{"compound": "Ba3HfZr2O9", "space_group": "Cmmm, #65", "system": "under biaxial strain of -0.5% in the (001) plane", "method": "PBE", "elastic strain energy [meV/atom]": 0.914, "half-trace of the in-plane stress tensor (compression negative) [GPa]": -1.716}
{"compound": "fluorite-type CoSi2", "space_group": "Fm-3m, #225", "system": "-2.25% biaxial strain parallel to (110), zero out-of-plane strain", "method": "GFN1-xTB (tight binding)", "elastic strain energy [meV/atom]": 17.53, "half-trace of the in-plane stress tensor (compression negative) [GPa]": -9.971}
{"compound": "CdAs", "space_group": "Pbca, #61", "system": "+1.6% biaxial strain parallel to (001), zero out-of-plane strain", "method": "PET-OMAD-S (machine-learned potential)", "elastic strain energy [meV/atom]": 4.769, "half-trace of the in-plane stress tensor (compression negative) [GPa]": 1.985}
{"compound": "t-Te", "system": "under biaxial strain of +1% in the (0001) plane", "method": "r2SCAN+D4", "elastic strain energy [meV/atom]": 0.383, "half-trace of the in-plane stress tensor (compression negative) [GPa]": 0.210}
{"compound": "ordered Sc0.8In0.2N", "space_group": "C2/m, #12", "system": "+1.6% biaxial strain parallel to (001), zero out-of-plane strain", "method": "PBE", "remark": "doubtful", "elastic strain energy [meV/atom]": 8.038}
{"compound": "B2 NiAl", "system": "under biaxial strain of -1% in the (001) plane", "method": "MACE-MPA-0 (machine-learned potential)", "elastic strain energy [meV/atom]": 1.110, "half-trace of the in-plane stress tensor (compression negative) [GPa]": -1.428}
{"compound": "Ga3AlAs4", "space_group": "Pmm2", "system": "-1% biaxial strain in the (100) plane", "method": "GFN1-xTB (tight binding)", "elastic strain energy [meV/atom]": 1.584, "half-trace of the in-plane stress tensor (compression negative) [GPa]": -1.124}
{"compound": "zinc-blende CdTe", "space_group": "F-43m", "system": "+0.5% uniaxial strain along [111]", "method": "PBE+D3(BJ)", "elastic strain energy [meV/atom]": 0.129, "applied uniaxial stress (σ > 0 for tension) [GPa]": 0.236}
{"compound": "Te5Se7", "space_group": "P1, #1", "system": "under biaxial strain of +1% in the (001) plane", "method": "PBEsol", "elastic strain energy [meV/atom]": 0.905, "half-trace of the in-plane stress tensor (compression negative) [GPa]": 0.644}
{"compound": "MgZn3O4", "space_group": "I-42m", "system": "+1.5% biaxial strain in the (001) plane", "method": "SevenNet-l3i5 (machine-learned potential)", "elastic strain energy [meV/atom]": 1.589, "half-trace of the in-plane stress tensor (compression negative) [GPa]": 1.347}
{"compound": "spinel Sc2MnSe4", "system": "uniaxially strained by -1.5% along [001]", "method": "SevenNet-l3i5 (machine-learned potential)", "elastic strain energy [meV/atom]": 0.629, "applied uniaxial stress (σ > 0 for tension) [GPa]": -0.527}
{"compound": "ordered W0.25Mo0.75SSe", "space_group": "Pm, #6", "system": "under biaxial strain of -3% in the (001) plane", "method": "PET-OMAD-S+D3(BJ) (machine-learned potential)", "elastic strain energy [meV/atom]": 27.68, "half-trace of the in-plane stress tensor (compression negative) [GPa]": -8.783}
{"compound": "RuIr", "space_group": "P-6m2, #187", "system": "+1% biaxial strain parallel to (10-10), zero out-of-plane strain", "method": "PET-OMat-S (machine-learned potential)", "elastic strain energy [meV/atom]": 6.548, "half-trace of the in-plane stress tensor (compression negative) [GPa]": 7.172}
{"compound": "W4SeS7", "space_group": "R3m", "system": "+0.5% biaxial strain in the (0001) plane", "method": "SevenNet-l3i5+D3(BJ) (machine-learned potential)", "elastic strain energy [meV/atom]": 0.739, "half-trace of the in-plane stress tensor (compression negative) [GPa]": 1.326}
{"compound": "SnPtS4", "space_group": "P2/m", "system": "+0.5% biaxial strain in the (100) plane", "method": "PBE+D3(BJ)", "elastic strain energy [meV/atom]": 0.541, "half-trace of the in-plane stress tensor (compression negative) [GPa]": 0.856}
{"compound": "LiSc2Ga2", "space_group": "P4/mbm, #127", "system": "+2.4% biaxial strain parallel to (100), zero out-of-plane strain", "method": "PET-OMat-S (machine-learned potential)", "elastic strain energy [meV/atom]": 9.286, "half-trace of the in-plane stress tensor (compression negative) [GPa]": 2.969}
{"compound": "LiScF4", "space_group": "R-3m, #166", "system": "+1.5% shear, axes [0001] and [1-100]", "method": "PBEsol", "elastic strain energy [meV/atom]": 0.190, "shearing stress [GPa]": 0.546}
{"compound": "ZrO2", "space_group": "P4_2/nmc, #137", "system": "under biaxial strain of +0.75% in the (110) plane", "method": "PET-OMAD-S (machine-learned potential)", "elastic strain energy [meV/atom]": 1.554, "half-trace of the in-plane stress tensor (compression negative) [GPa]": 2.899}
{"compound": "Nb5C2N3", "space_group": "R-3m", "system": "+1% biaxial strain in the (10-10) plane", "method": "PBE", "elastic strain energy [meV/atom]": 3.584, "half-trace of the in-plane stress tensor (compression negative) [GPa]": 5.163}
{"compound": "Li2CoMn3O8", "space_group": "R3m", "system": "+0.5% biaxial strain in the (0001) plane", "method": "SevenNet-0 (machine-learned potential)", "elastic strain energy [meV/atom]": 0.354, "half-trace of the in-plane stress tensor (compression negative) [GPa]": 1.102}
{"compound": "Nb4CNS2", "space_group": "P-3m1", "system": "+1.2% shear strain between [1-100] and [0001]", "method": "PET-OMAD-S (machine-learned potential)", "elastic strain energy [meV/atom]": 0.799, "shearing stress [GPa]": 1.526}
{"compound": "CoPd", "space_group": "P-6m2", "system": "-2.4% uniaxial strain along [11-20]", "method": "MEAM (force field)", "elastic strain energy [meV/atom]": 5.095, "applied uniaxial stress (σ > 0 for tension) [GPa]": -5.458}
{"compound": "ordered Mg0.2Zn0.8Se0.2Te0.8", "space_group": "Imm2, #44", "system": "uniaxially strained by -1.2% along [001]", "method": "PET-MAD-S 1.6+D3(BJ) (machine-learned potential)", "elastic strain energy [meV/atom]": 0.484, "applied uniaxial stress (σ > 0 for tension) [GPa]": -0.471}
{"compound": "ordered In0.5Ga0.5As", "space_group": "Aem2, #39", "system": "uniaxially strained by -1.5% along [001]", "method": "revPBE", "elastic strain energy [meV/atom]": 0.918, "applied uniaxial stress (σ > 0 for tension) [GPa]": -0.715}